Computed values

Y12Ni6Pb (Im-3) by r2SCAN+rVV10 (remark: the magnetic order is undecided) => maximum local magnetic moment 0.08 Bohr magnetons, magnetisation μ0M 0.04 T, abs((N_↑ − N_↓)/(N_↑ + N_↓)) at EF 14 %
monoclinic Be2Sn2AsP3 (C2, #5), point defect Cu_i by the study of a defect (r2SCAN, against HSE06's band edges) => mid-gap defect formation energy in the most favourable chemical-potential limit 1.55 eV, formation energy of the interstitial with the Fermi level at midgap, referenced to the pure element 1.55 eV